Calculated properties

compound & case & method & remark & result \\
\hline
gas-phase reaction BH2(vinyl) → BH + C2H4 & - & transition-state theory on r²SCAN-D4//PBE0-D3(BJ) & not checked against measurements; the saddle lies below the separated products; the program warned about an electronic state & log10 of the high-pressure rate constant in s⁻¹ (200 °C) -27.2; log10 of the high-pressure rate constant in s⁻¹ (300 °C) -19.6; log10 of the high-pressure rate constant in s⁻¹ (400 °C) -14.2 \\
a-In–Ga–Zn–O with cation ratio In:Ga:Zn = 2:1:1 & O atom (bonded to 1 In, 1 Ga and 2 Zn; 2.95 Å from the defect) at an O vacancy holding one H (charge -1; as H on metal; the missing O was bonded to 1 Ga and 2 Zn; nearest metals Zn at 1.6 Å, Ga at 1.6 Å, Zn at 2.2 Å, Zn at 2.6 Å and In at 3.3 Å) & HSE06 on r²SCAN geometries & such values missed their lab check; a learned potential made the glass; the structure isn't a minimum in HSE06; it may ionize in a larger cell; metals trap two of the electrons, and in HSE06 such forms are almost never as stable as charge +1 & quadrupole coupling C_Q of ¹⁷O 2.83 MHz \\
Rh_2 cluster on α-cristobalite SiO₂(101) with 4.9 Si-CH₃ groups per nm² & lowest-energy structure found, unreacted with the surface & r²SCAN+rVV10 & this method missed its lab check; rests on an intact structure that is metastable against reacting with the surface & energy per atom relative to the bulk metal 3.88 eV; binding energy per atom against free atoms (positive if bound) 1.91 eV \\
neutral Te atom interacting with a neutral Re atom in vacuum & lowest-energy electronic state found & scalar-relativistic r²SCAN & - & energy of the next electron configuration found above the lowest (1.3 Å apart) 0.25 eV; energy of the next electron configuration found above the lowest (1.4 Å apart) 0.81 eV; energy of the next electron configuration found above the lowest (1.5 Å apart) 0.78 eV; energy of the next electron configuration found above the lowest (1.6 Å apart) 0.70 eV; energy of the next electron configuration found above the lowest (1.8 Å apart) 0.10 eV; energy of the next electron configuration found above the lowest (2 Å apart) 0.06 eV \\
O₂ as a molecular interstitial in a low-density model of amorphous InGaZnO₄ at 5.24 g/cm³ & site by a void, relaxed structure for q = 0: triplet O₂, zero metal coordination on each O & HISS & a learned potential made the glass; not checked against measurements, and a related check on crystals missed; one site in one model & effective correlation energy U -0.01 eV \\
Cl-terminated Si₀.₅Ge₀.₅(100)-(2×1) with one Cl per dimer atom & etch step (*Si)2SiCl2 → the surface without it + SiCl2(g) (SiCl2 leaving; once the site has reacted with 1 Cl2), target Si starting with two Si–Cl bonds (2.04, 2.06 Å) and two Si–Si bonds (2.33, 2.33 Å), 2.33 Å bond severed, in-plane cell area 1.22 nm² & r²SCAN+rVV10 & this method missed its lab check on desorption; includes the strain of a crowded layer; one random arrangement of the alloy & reaction energy (to the separated products) 2.03 eV \\
amorphous In-Zn oxide (In:Zn = 1:5) & Zn atom (bonded to 4 O at 1.97 to 2.01 Å), defect-free, quenched sample 2 & DFT (r2SCAN) & such values missed their lab check; a learned potential made the glass & quadrupole coupling C_Q of ⁶⁷Zn -16.9 MHz; field-gradient asymmetry η 0.81 \\
gas-phase negative ion formation via e⁻ + HfOCl₂ → HfOCl⁻ + Cl & - & r²SCAN-D4//ωB97X-D3(BJ) & not checked against measurements & thermochemical threshold energy at 0 K 3.33 eV \\
Nb_W in free-standing monolayer 2H-WS₂ under 4% biaxial tensile strain & - & rev-vdW-DF2 & a lower bound, as the guest's own compounds aren't counted; not checked against measurements & formation energy when neutral (W-rich, with Nb from bcc Nb) -1.10 eV; formation energy when neutral (S-rich, with Nb from bcc Nb) -3.44 eV \\
clean Pt(111) compared with amorphous SiO₂ with an OH density of 4.1 nm⁻² & initial uptake of MoCl5 with no inhibitor, at 10 Pa precursor & transition-state theory on r²SCAN+rVV10 (no better than guessing on published processes) & this method missed its lab check on sticking probabilities; first steps on ideal surfaces, not a film's selectivity; one patch of a glass that a learned potential made; the slab has a lower form; this approach missed its lab check on selectivity; uptake on Pt(111) may be too high; uptake on SiO2 may be too low & log10 of the uptake rate on Pt(111) over that on SiO2 (250 °C) 1.0; log10 of the uptake rate on Pt(111) over that on SiO2 (400 °C) 1.8; log10 of the uptake rate on Pt(111) over that on SiO2 (550 °C) 2.2 \\
interstitially dissolved Cl in the subsurface region of NiAl(110) terminated by Al and Ni & 1.4 Cl/nm², most stable site at a depth of 2.15–4.3 Å & rev-vdW-DF2 & - & largest displacement of a host atom 0.82 Å; strain energy of the host lattice 3.70 eV \\
hcp Ru(0001) surface covered by a thin TiN layer quenched from the melt & 43×10¹⁴ atoms/cm² in the layer, 2-sample average, 101 Å² lateral cell & PBEsol + Boltzmann transport & the same calculation in r2SCAN missed its lab check; a learned potential made the layer; so thin a layer can crystallize, which makes the result depend on the cell & diffuseness 1 - p of electron scattering (share of drift momentum lost, 0 if specular) 0.675; added resistivity times thickness per surface of a thick film 4.85 μΩ cm nm \\